Calculated properties

- Ba-Nb co-doped Pbcn HfO₂ (3.12 cat.% Ba, 6.25 cat.% Nb), stress-free, Hf₂₉Nb₂BaO₆₄ SQS supercell, one configuration: HSE06 on r²SCAN+rVV10 geometries (remark: not checked against measurements) top of the occupied states relative to that of the polar Pca2_1 phase, anion-aligned -0.40 eV, conduction-band offset relative to the polar Pca21 phase (anion-aligned) 0.20 eV
- Si,Sn co-doped antipolar orthorhombic Pbca ZrO₂ with 3.12% Si and 3.12% Sn on the cation sites, stress-free, Zr₃₀SiSnO₆₄ SQS supercell, one configuration: HSE06 on r²SCAN+rVV10 geometries (remark: not checked against measurements) top of the occupied states relative to that of the polar Pca2_1 phase, anion-aligned 0.09 eV, conduction-band offset relative to the polar Pca21 phase (anion-aligned) -0.19 eV